DFT results

According to DFT-r2SCAN, Ca$_{4}$Ta$_{2}$O$_{9}$ (calcium tantalum oxide) (P6$_{3}$/m) has an average volume per atom of 13.9 Å^3/atom.
At the HSE06+D3 level, CH3Cl (Cmc21) shows a unit cell dimension a of 6.382 Å, a b-axis lattice constant of 5.084 Å, a cell parameter along the c axis of 7.552 Å, a mass density of 1.369 g/cm³, an average nearest-neighbor distance of 1.224 Å and a minimum first-shell distance around Cl of 1.774 Å.